At the vdW-DF3-opt1 level, Mg2Hg2Se3Te (space group P3m1) (+2% biaxial strain in the (0001) plane) shows a lowest zone-centre optic mode frequency (negative when imaginary) of 17.28 cm^-1. According to r2SCAN, Ga3 In1 P1 Sb3 (space group P3m1) (uniaxial [1-100] strain of -2%) has a lowest zone-centre optic mode frequency (negative when imaginary) of 32.66 cm^-1. At the PBEsol+D3(BJ) level, Bi2 Br1 I1 O2 (space group P4mm) (remark: doubtful: it relaxed to a cell whose proportions differ from the given one's by over 8%) shows a lowest zone-centre optic mode frequency (negative when imaginary) of 69.28 cm^-1. According to PBEsol, Cu1 K1 Na2 O2 (space group I4mm) has a lowest zone-centre optic mode frequency (negative when imaginary) of 92.86 cm^-1. According to r2SCAN, Ti3N4 (space group R-3m) (remark: doubtful) has a lowest zone-centre optic mode frequency (negative when imaginary) of -122.5 cm^-1. At the r2SCAN level, monoclinic AlNbO4 (space group C2/m) (-1.5% uniaxial strain along [010]) shows a lowest zone-centre optic mode frequency (negative when imaginary) of 130.7 cm^-1, a one-third of the trace of the high-frequency dielectric tensor of 3.894 and a n∞ (orientational average) of 1.973. According to PBEsol+D3(BJ), Cu3N (space group Pm-3m) has a lowest zone-centre optic mode frequency (negative when imaginary) of -50.54 cm^-1. At the PBEsol level, C6 Hf1 Ti5 (space group P-3m1) shows a lowest zone-centre optic mode frequency (negative when imaginary) of 103.9 cm^-1, an ab-plane electron-phonon resistivity at room temperature of 14.02 uOhm cm, a ρph(300 K) along c of 14.49 uOhm cm, an electron-phonon coupling strength λ of 0.205 and a 300 K electron mean free path of 19.71 nm. At the PET-OMat-S (machine-learned potential) level, Al1 Ni2 Pd1 (space group P4/mmm) (uniaxial [001] strain of -1.5%) shows a lowest zone-centre optic mode frequency (negative when imaginary) of 145.7 cm^-1. According to PBEsol, ordered TaGe0.5Si1.5 (space group P4mm) has a lowest zone-centre optic mode frequency (negative when imaginary) of 130.2 cm^-1, an ab-plane electron-phonon resistivity at room temperature of 9.460 uOhm cm, a ρph(300 K) along c of 13.09 uOhm cm, an electron-phonon coupling strength λ of 0.277 and a 300 K electron mean free path of 13.26 nm. In experiments on TaGe0.5Si1.5 (alloy, P6222), the resistivity is 73 μΩ cm (298 K). According to HSE06, Ta2TiSi3C6 (space group P3m1) has a lowest zone-centre optic mode frequency (negative when imaginary) of 53.11 cm^-1. According to HSE06, Be2 Cd1 S4 Zn1 (space group Pc) has a lowest zone-centre optic mode frequency (negative when imaginary) of 69.02 cm^-1.